Computed values

crystal & symmetry & case & method & remark & result \\
\hline
low-density a-InGaZnO4 (ρ = 4.75 g/cm³) & - & O atom (neighbours Ga at 1.80 Å (which has 4 O), Ga at 1.92 Å (4 O), In at 2.24 Å (4 O); 1.96 Å from the defect) at an O vacancy (charge +1; the missing O was bonded to 1 In and 2 Ga; nearest metals In at 1.7 Å, Ga at 1.8 Å, Ga at 2.3 Å, Ga at 3.2 Å and Ga at 3.6 Å) & DFT (r2SCAN) & not checked against measurements; a learned potential made the glass; this form is never the stable one in HSE06 & isotropic component of the ¹⁷O hyperfine tensor -51.6 MHz; oxygen-17 principal hyperfine parameter A of smallest magnitude -43.4 MHz; intermediate-magnitude principal value of the ¹⁷O hyperfine tensor -43.8 MHz; principal value of A(¹⁷O) with the largest magnitude -67.7 MHz \\
wz-GaN with a cation-site Sc concentration of 8.33% & - & (0001) film, equibiaxial strain 0%, one SQS realization (Ga44Sc4N48), lowest unconstrained path found for polarization switching in 48 f.u. & DFT-LDA & not checked against measurements & polarisation switching barrier 110.2 meV per formula unit \\
amorphous oxide with a metal composition of In:Ga:Zn = 2:1:2 & - & O atom (bonded to 2 In and 1 Zn; 2.81 Å from the defect) at an O vacancy holding one H (charge +1; as H on metal; the missing O was bonded to 1 In, 1 Ga and 1 Zn; nearest metals Ga at 1.8 Å, Zn at 1.9 Å, In at 2.2 Å, In at 3.5 Å and Ga at 3.5 Å) & LAK on r2SCAN geometries & such values missed their lab check; a learned potential made the glass & C_Q(¹⁷O) 4.36 MHz \\
InAs & - & Hf at the In position, charge state +1, free-carrier scattering neglected, defect concentration 1 × 10²⁰ cm⁻³ & r2SCAN + T-matrix and Boltzmann transport & this method missed its lab check on dopants that give free carriers; the defect's scattering is probably a little low; the host's gap nearly or wholly closes in this functional & lattice thermal conductivity κL at 200 K 23.0 W/m·K; lattice thermal conductivity κL at 400 K 12.4 W/m·K; lattice thermal conductivity κL at 600 K 8.18 W/m·K \\
gas-phase dissociation InMe(nBu) → InMe + nBu & - & - & PBE0-D3(BJ)//ωB97X-D3(BJ) & not checked against measurements & D_0 0.92 eV \\
Mo(110) with one threefold-site O atom per two top-layer Mo atoms (2×1 periodicity) & - & O atom (bonded to C; O-C 1.14 Å; one of 3 alike) of intact adsorbed Mo(CO)6, coverage 0.89 × 10¹⁴ cm⁻² & r2SCAN on r2SCAN+rVV10 geometries & at best metastable, as a reacted form is lower & Bader atomic charge q(O) in the electronic ground state -1.13 e; Bader charge of O with the core hole (hole charge included) -0.71 e; core-hole-induced increase in the adsorbate's Bader electron count (overestimates CT) 0.69; range of initial-state O 1s core-level shifts among like atoms (max − min) 0.08 eV \\
V_O defect in the interface region of a-Al2O3 on a-InGaZnO4 & - & d = 3.1 Å from interface 2 into a-Al2O3, local coordination 3 × Al & hybrid DFT (HSE06) & one site in one model & total spin moment in charge state +2 0.00 Bohr magnetons; shortest Al-Al distance across the vacancy in charge state +2 3.11 angstrom \\
gaseous Rh(NO) & - & name: nitrosylrhodium & r2SCAN-D4//ωB97X-D3(BJ) & not checked against measurements & adiabatic ionization energy 8.05 eV; vertical electron affinity 1.03 eV; EA (adiabatic) 1.10 eV; anion vertical electron detachment energy (VEDE) 1.18 eV \\
transition state of the gas-phase abstraction Ru(PhEt)(chd) + CH3 → Ru(cyclo[C(CH2CH2)CHCHCHCHCH])(chd) + CH4 & - & doublet path; PhEt: ethylbenzene, chd: 1,3-cyclohexadiene & ωB97X-D3(BJ) & - & magnitude of ν_imag 1797 cm⁻¹; Hirshfeld fragment charge (first reactant) 0.02 e; excess of spin-up over spin-down electrons on the first reactant's atoms 0.50 \\
gas-phase oxidative addition CoCp(CO) + CH4 → CoH(CH3)Cp(CO) & - & - & ωB97M-V//ωB97X-D3(BJ) & - & Eckart tunnelling factor κ for the highest singlet-path TS at 100 °C 1.5; Eckart tunnelling factor κ for the highest singlet-path TS at 200 °C 1.3; Eckart tunnelling factor κ for the highest singlet-path TS at 300 °C 1.2; Eckart tunnelling factor κ for the highest singlet-path TS at 400 °C 1.1 \\
amorphous SiO2 after drying, with 1.4 free OH/nm² and exposed, strained Si centers & - & N atom (bonded to 3 Si, and to Si of the surface) of intact adsorbed trisilylamine, coverage 0.69 × 10¹⁴ cm⁻² & HSE06 ΔSCF on r2SCAN+rVV10 geometries & its lab check passed, but had no case like this; one small patch, and a learned potential made the glass; the surface is metastable, as it has a lower form; at best metastable, as a reacted form is lower & N 1s core-level binding energy (CLBE, from the surface's pre-adsorption vacuum level, aligned to one measured peak) 405.42 eV \\
the gas-phase dissociative ionization e⁻ + Fe(CO)3(NCMe) → Fe(CO)2(NCMe) + CO⁺ + 2 e⁻ & - & NCMe: acetonitrile & PBE0-D3(BJ)//ωB97X-D3(BJ) & not checked against measurements; a ground state's spin is unsure & thermochemical threshold at 0 K 15.45 eV \\
zincblende CdS & F-43m, #216 & C at the Cd position & hybrid DFT (HSE06) & - & zero-phonon energy for hole capture at a centre of charge +1 1.13 eV; relaxation energy for hole capture in charge state +1 0.63 eV; avg. phonon energy (h⁺ capture at q = +1) 36 meV; classical hole capture barrier (q = +1) 0.10 eV; photoluminescence peak energy for radiative recombination of a valence-band hole with the defect in charge state +1 0.50 eV; FWHM at 300 K of the luminescence from hole capture by a centre of charge +1 0.46 eV \\
aqueous In(OH)2(H2O)-AsH2 + HBr reaction (In–As cleavage, InAs cluster model) & - & extra explicit H2O: 3, etchant: 1 mol/L, preassociated, pathway: metal binds incoming ligand first & ωB97M-V/SMD//B3LYP-D4 & this method missed its lab check; the change with temperature is unreliable; the metal has fewer neighbors than in many solids, so may react far more easily than its film; the metal may hold too few waters; ωB97M-V's barriers on metals are below measured ones & Δ‡G at 80 °C (greatest increase from the reactants or any preceding local minimum) 104.0 kJ mol⁻¹; log10 of the reaction rate per bond in 1/s from the Eyring equation at 80 °C with the preassociated etchant complex at 1 M -2.5 \\
Rh(111) with 9.1×10¹⁴ F/cm² on its terrace & - & etch step *RhF2 + *F → RhF3(g) (the Rh is an adatom, and takes F from the terrace), surface area of 0.99 nm² per cell & RPBE//r2SCAN+rVV10 & not checked against measurements; a higher saddle may lie on the way; its electronic state is in doubt; r2SCAN+rVV10's magnetism here may be an artefact & barrier height 0.09 eV; reverse barrier height referenced to the adsorbed products 0.13 eV \\
N2 surface species on a CoSi2(111) slab with silicon termination & - & - & r2SCAN+rVV10//rev-vdW-DF2 & the same calculation in rev-vdW-DF2 missed its lab check on binding energies & adsorption free energy in the harmonic approximation at 200 °C and 10 Pa 0.76 eV; adsorption free energy in the harmonic approximation at 300 °C and 10 Pa 0.93 eV; adsorption free energy in the harmonic approximation at 400 °C and 10 Pa 1.10 eV \\